Simulation summary

Formula & Case & Functional & Remark & Result \\
\hline
dissociation step Mo(HF)(NH)(ad) → Mo(NH)(ad) + HF(ad) on β-Mo$_2$N(001) with mixed Mo/N termination & - & optB88-vdW//rev-vdW-DF2 & the same calculation in rev-vdW-DF2 missed its lab check & E$_a$ from the adsorbed reactant 0.35 eV \\
cleavage of chlorine from surface-bound SiCl$_2$F, with SiClF and Cl both staying adsorbed, on tetragonal MoSi$_2$(112) terminated by silicon & - & rev-vdW-DF2 & this method missed its lab check; the saddle has no imaginary mode on a rigid slab & E$_a$ from the adsorbed reactant 0.17 eV \\
formation of Al(N(CH$_3$)$_2$)* and CH$_3$* from Al(N(CH$_3$)$_2$)(CH$_3$)* on the Al$_3$Ti(110) surface terminated by aluminum & - & rev-vdW-DF2 & this method missed its lab check & E$_a$ from the adsorbed reactant 1.17 eV \\
Al–ligand bond cleavage in Al(N(CH$_3$)$_2$)(CH$_3$)$_2$* yielding Al(CH$_3$)$_2$* + N(CH$_3$)$_2$* on the Al-terminated γ-TiAl (110) facet & - & optB88-vdW//rev-vdW-DF2 & the same calculation in rev-vdW-DF2 missed its lab check; further bonds break past the saddle & E$_a$ from the adsorbed reactant 0.70 eV; apparent activation energy relative to the gas-phase reactant -1.05 eV \\
dissociation of adsorbed Si$_3$H$_8$ into SiH$_3$SiH$_2$SiH$_2$* and H* on Si-terminated CoSi$_2$(111) & - & rev-vdW-DF2 & this method missed its lab check; an adsorbed state has a lower form, perhaps behind a barrier; the saddle is mainly another motion than the bond's breaking & E$_a$ from the adsorbed reactant 0.32 eV \\
CCO(ads) → C2(ads) + O(ads) on the Rh(211) surface & - & rev-vdW-DF2 & this method missed its lab check & E$_a$ from the adsorbed reactant 1.83 eV \\
the reaction MoH2(Cp)* → MoH(Cp)* + H* on Mo(110) & - & rev-vdW-DF2 & this method missed its lab check & E$_a$ from the adsorbed reactant 0.37 eV \\
H–Si bond cleavage in adsorbed SiH on Co(0001), leaving H* and Si* & - & rev-vdW-DF2 & this method missed its lab check; the saddle is mainly another motion than the bond's breaking & E$_a$ from the adsorbed reactant 0.51 eV \\
decomposition of chemisorbed or physisorbed N(CH$_3$)$_2$ to surface-bound CH$_3$NCH$_2$ and H on Al/Ni-terminated NiAl(110) & - & r2SCAN+rVV10//rev-vdW-DF2 & the same calculation in rev-vdW-DF2 missed its lab check & E$_a$ from the adsorbed reactant 0.73 eV \\
reaction Al(CH3CH(CH2)CH3)2(acac)* → Al(CH3CH(CH2)CH3)(acac)* + CH3CH(CH2)CH3* on Al-terminated θ-CuAl2(001) & acac: acetylacetonate & r2SCAN+rVV10//rev-vdW-DF2 & the same calculation in rev-vdW-DF2 missed its lab check; the saddle has no imaginary mode on a rigid slab & E$_a$ from the adsorbed reactant 0.44 eV; apparent activation energy relative to the gas-phase reactant -1.60 eV \\
the reaction Al(CH3CH(CH2)CH3)F2* → Al(CH3CH(CH2)CH3)F* + F* on Al/Rh-terminated RhAl(110) & - & r2SCAN+rVV10//rev-vdW-DF2 & the same calculation in rev-vdW-DF2 missed its lab check & E$_a$ from the adsorbed reactant 0.71 eV; apparent activation energy relative to the gas-phase reactant -1.56 eV \\
the reaction Ti(NH)Cl2* → TiNCl2* + H* on N/Ti-terminated TiN(100) & - & RPBE//rev-vdW-DF2 & - & E$_a$ from the adsorbed reactant 1.30 eV \\
reaction Ta((CH3)3CN)(N(CH3)2)3(NH3)* → Ta((CH3)3CN)(N(CH3)2)3(NH2)* + H* on N-terminated ε-TaN(10-11) & - & RPBE//rev-vdW-DF2 & further bonds break past the saddle & E$_a$ from the adsorbed reactant 0.49 eV \\
cyclo[CH(SiI$_2$)CHCHCHCH](a) → cyclo[CH(SiI)CHCHCHCH](a) + I(a) step on a NbSi$_2$(10-12) slab with Si termination & - & r2SCAN+rVV10//rev-vdW-DF2 & the same calculation in rev-vdW-DF2 missed its lab check; a bond is so stretched that an adsorbate may be little more than its pieces & E$_a$ from the adsorbed reactant 0.18 eV \\
BHCl(ads) → BCl(ads) + H(ads) on the Ni(111) surface & - & rev-vdW-DF2 & this method missed its lab check & E$_a$ from the adsorbed reactant 0.06 eV \\
the reaction HCl* → Cl* + H* on Ru/Si-terminated CsCl-type RuSi(110) & - & r2SCAN+rVV10//rev-vdW-DF2 & the same calculation in rev-vdW-DF2 missed its lab check & E$_a$ from the adsorbed reactant 0.13 eV; apparent activation energy relative to the gas-phase reactant -0.20 eV \\
HCOO(ads) → HCO(ads) + O(ads) on the Ru(10-15) surface & - & RPBE//rev-vdW-DF2 & a much lower path may exist & E$_a$ from the adsorbed reactant 1.64 eV \\
the reaction SiHI* → SiH* + I* on Si-terminated C54-TiSi2(111) & - & rev-vdW-DF2 & this method missed its lab check & E$_a$ from the adsorbed reactant 0.41 eV \\
dissociation of adsorbed CH$_3$NH into CH$_2$NH* and H* on Al-terminated Al$_3$Ta(110) & - & rev-vdW-DF2 & this method missed its lab check & E$_a$ from the adsorbed reactant 1.84 eV \\
the reaction SiH3I* → SiH3* + I* on Si/Ti-terminated Ti5Si3(0001) & - & RPBE//rev-vdW-DF2 & its magnetic state may differ from rev-vdW-DF2's; the program warned about an electronic state; an adsorbate has partly split; it probably has a faster way to split & E$_a$ from the adsorbed reactant 0.42 eV \\
reaction SiH4* → SiH3* + H* on Ni/Si-terminated NiSi(111) precovered with 1.9 (Cp) per nm² & periodic surface cell of 1.54 square nanometres & optB88-vdW//rev-vdW-DF2 & the same calculation in rev-vdW-DF2 missed its lab check on clean surfaces' barriers; the surface itself rearranges & E$_a$ from the adsorbed reactant 0.17 eV; activation barrier for the back reaction starting from separately adsorbed products 1.42 eV; apparent activation energy relative to the gas-phase reactant -0.22 eV \\
decomposition of chemisorbed or physisorbed SiHN(CH$_3$)$_2$ to surface-bound SiN(CH$_3$)$_2$ and H on Co/Si-terminated CoSi(100) & - & rev-vdW-DF2 & this method missed its lab check & E$_a$ from the adsorbed reactant 0.36 eV \\
reaction TiCl* → Ti* + Cl* on Si-terminated TiSi(210) (axes b < c < a) & - & rev-vdW-DF2 & this method missed its lab check; the saddle has no imaginary mode on a rigid slab; the top lies below the separated reactants or products & E$_a$ from the adsorbed reactant 0.94 eV \\
the reaction CHNH2* → CHNH* + H* on W(110) & - & r2SCAN+rVV10//rev-vdW-DF2 & the same calculation in rev-vdW-DF2 missed its lab check & E$_a$ from the adsorbed reactant 0.76 eV \\
cleavage of chlorine from surface-bound SiH$_2$Cl$_2$, with SiH$_2$Cl and Cl both staying adsorbed, on tetragonal WSi$_2$(112) terminated by silicon & - & optB88-vdW//rev-vdW-DF2 & the same calculation in rev-vdW-DF2 missed its lab check & E$_a$ from the adsorbed reactant 0.49 eV; apparent activation energy relative to the gas-phase reactant 0.03 eV \\
CH$_2$CHCH(ads) → CH$_2$CHC(ads) + H(ads) on the Ir(111) surface & - & RPBE//rev-vdW-DF2 & - & E$_a$ from the adsorbed reactant 0.35 eV \\
reaction AlH2(dmap)* → AlH2* + dmap* on Cu(111) & dmap: 1-dimethylamino-2-propoxide & RPBE//rev-vdW-DF2 & only an estimate, as no saddle converged; further bonds break past the saddle & E$_a$ from the adsorbed reactant 2.20 eV; apparent activation energy relative to the gas-phase reactant 1.64 eV \\
SiH$_3$CH$_2$CHCH$_2$* -> SiH$_2$CH$_2$CHCH$_2$* + H* on RhSi(011) with the MnP structure, Si-terminated, in the b < a < c setting & - & r2SCAN+rVV10//rev-vdW-DF2 & the same calculation in rev-vdW-DF2 missed its lab check; it probably has a faster way to split; the saddle is mainly another motion than the bond's breaking & E$_a$ from the adsorbed reactant 0.12 eV; apparent activation energy relative to the gas-phase reactant -1.06 eV \\
CCCCC* dissociation into CCCC* and C* on the Al/Sc-terminated Al$_3$Sc(111) surface & - & RPBE//rev-vdW-DF2 & - & E$_a$ from the adsorbed reactant 1.63 eV \\
elementary step CHOH* + * → CH* + OH* on Si-terminated NiSi$_2$(111) & - & optB88-vdW//rev-vdW-DF2 & the same calculation in rev-vdW-DF2 missed its lab check & E$_a$ from the adsorbed reactant 0.64 eV \\